Ta2NbN3 (Amm2) / PET-OMat-S (machine-learned potential) / formation enthalpy: -1.18 eV/atom
WPt2Ni2 (C2/m) / r2SCAN / formation enthalpy: -0.21 eV/atom
ZnCdSn2Sb4 (I-4) / MACE-MPA-0 (machine-learned potential) / formation enthalpy: -0.04 eV/atom
Rb2TcCl2I4 (C2/m) / MACE-MPA-0 (machine-learned potential) / formation enthalpy: -1.10 eV/atom
Cu3AgZn2Sn2S8 (P1) / r2SCAN-L (remark: doubtful: it includes the strain energy of another functional's geometry) / formation enthalpy: -0.49 eV/atom
LaCr2P2 (I4/mmm) / rMS-RPBEl (remark: doubtful: it includes the strain energy of another functional's geometry) / formation enthalpy: -0.72 eV/atom
Ga2GeTe (I-42d) / PBEsol / formation enthalpy: -0.16 eV/atom
FeCoPd2 (I4/mmm) / HSE06 (remark: doubtful: it includes the strain energy of another functional's geometry) / formation enthalpy: -0.35 eV/atom